Calculated properties

Compound	Symmetry	Method	Remark	Result	expt.
Mg2MnSbO6	P1	Boltzmann equation in r2SCAN+U	without scattering by spins	lattice thermal conductivity anisotropy κ_max/κ_min at 300 K (r2SCAN+U, BTE) 1.39; smallest principal value of the lattice thermal conductivity tensor at 300 K from the Boltzmann transport equation with r²SCAN+U 9.29 W/(m·K); average lattice thermal conductivity at 300 K (r2SCAN+U) 11.54 W/(m·K)	-
ZnFeGe2O6	C2/c	Boltzmann equation in r2SCAN+U	without scattering by spins	lattice thermal conductivity anisotropy κ_max/κ_min at 300 K (r2SCAN+U, BTE) 1.89; lattice thermal conductivity along the least conductive direction at 300 K (r2SCAN+U) 3.84 W/(m·K); average lattice thermal conductivity at 300 K from the Boltzmann transport equation with r2SCAN+U 5.06 W/(m·K)	-
AgMnO2	C2/m	Boltzmann equation in r2SCAN+U	without scattering by spins	lattice thermal conductivity anisotropy κ_max/κ_min at 300 K (r2SCAN+U, BTE) 3.64; smallest principal value of the lattice thermal conductivity tensor at 300 K from the Boltzmann transport equation with r²SCAN+U 9.09 W/(m·K); average lattice thermal conductivity at 300 K (r2SCAN+U) 23.2 W/(m·K)	-
KCrV2O7	P2/c	Boltzmann equation in r2SCAN+U	without scattering by spins	lattice thermal conductivity anisotropy κ_max/κ_min at 300 K (r2SCAN+U, BTE) 4.98; smallest principal value of the lattice thermal conductivity tensor at 300 K from the Boltzmann transport equation with r²SCAN+U 1.18 W/(m·K); average lattice thermal conductivity at 300 K (r2SCAN+U) 3.88 W/(m·K)	-
Mg8Mn3O11	R-3m	Boltzmann equation in r2SCAN+U	without scattering by spins	lattice thermal conductivity anisotropy κ_max/κ_min at 300 K (r2SCAN+U, BTE) 1.61; smallest principal value of the lattice thermal conductivity tensor at 300 K from the Boltzmann transport equation with r²SCAN+U 8.77 W/(m·K); average lattice thermal conductivity at 300 K (r2SCAN+U) 12.34 W/(m·K)	-
monoclinic cupric oxide	-	Boltzmann equation in r2SCAN+U	without scattering by spins	lattice thermal conductivity anisotropy κ_max/κ_min at 300 K (r2SCAN+U, BTE) 2.17; smallest principal value of the lattice thermal conductivity tensor at 300 K from the Boltzmann transport equation with r²SCAN+U 31.72 W/(m·K); average lattice thermal conductivity at 300 K (r2SCAN+U) 48.42 W/(m·K)	thermal conductivity 17.6 W/(m K) (300 K)
calcite-type vanadium borate	-	Boltzmann equation in r2SCAN+U	without scattering by spins	lattice thermal conductivity anisotropy κ_max/κ_min at 300 K (r2SCAN+U, BTE) 1.04; smallest principal value of the lattice thermal conductivity tensor at 300 K from the Boltzmann transport equation with r²SCAN+U 31.18 W/(m·K); average lattice thermal conductivity at 300 K (r2SCAN+U) 32.11 W/(m·K)	-
MgMn3Cr8O16	P-4m2	Boltzmann equation in r2SCAN+U	without scattering by spins	lattice thermal conductivity anisotropy κ_max/κ_min at 300 K (r2SCAN+U, BTE) 1.02; smallest principal value of the lattice thermal conductivity tensor at 300 K from the Boltzmann transport equation with r²SCAN+U 31.37 W/(m·K); average lattice thermal conductivity at 300 K (r2SCAN+U) 31.8 W/(m·K)	-
Ba2SrY2Cu2PtO10	C2/m	Boltzmann equation in r2SCAN+U	without scattering by spins	lattice thermal conductivity anisotropy κ_max/κ_min at 300 K (r2SCAN+U, BTE) 1.45; smallest principal value of the lattice thermal conductivity tensor at 300 K from the Boltzmann transport equation with r²SCAN+U 2.96 W/(m·K); average lattice thermal conductivity at 300 K from the Boltzmann transport equation with r2SCAN+U 3.81 W/(m·K); r2SCAN+U direction-averaged lattice thermal conductivity κ_L for 20 nm grains at 300 K 2.04 W/(m·K)	-
Zn2NiTa2O8	C2/c	Boltzmann equation in r2SCAN+U	without scattering by spins	lattice thermal conductivity anisotropy κ_max/κ_min at 300 K (r2SCAN+U, BTE) 1.65; smallest principal value of the lattice thermal conductivity tensor at 300 K from the Boltzmann transport equation with r²SCAN+U 3.64 W/(m·K); average lattice thermal conductivity at 300 K (r2SCAN+U) 4.53 W/(m·K)	-
PdVO3	P-1	Boltzmann equation in r2SCAN+U	without scattering by spins	lattice thermal conductivity anisotropy κ_max/κ_min at 300 K (r2SCAN+U, BTE) 1.88; smallest principal value of the lattice thermal conductivity tensor at 300 K from the Boltzmann transport equation with r²SCAN+U 6.77 W/(m·K); average lattice thermal conductivity at 300 K from the Boltzmann transport equation with r2SCAN+U 10.60 W/(m·K)	-
CuAu2RuO4	P2/m	Boltzmann equation in r2SCAN+U	without scattering by electrons or spins; metallic, and in good metals electrons carry most of the heat; the lattice part leaves out scattering by electrons, so may be too high	lattice thermal conductivity anisotropy κ_max/κ_min at 300 K (r2SCAN+U, BTE) 2.59; smallest principal value of the lattice thermal conductivity tensor at 300 K from the Boltzmann transport equation with r²SCAN+U 3.90 W/(m·K); average lattice thermal conductivity at 300 K (r2SCAN+U) 6.84 W/(m·K)	-